compound & symmetry & method & result \\
\hline
Sb4Te3Se3 & Pmc21, orthorhombic & r2SCAN+rVV10 & density 5.83 g/cm³; energy above competing phases 32 meV/atom; cohesive energy 2.87 eV/atom \\
MgAg2GeO4 & Pc, monoclinic & HSE06 & calculated least direct gap 2.32 eV; calculated band gap with spin-orbit coupling 2.12 eV \\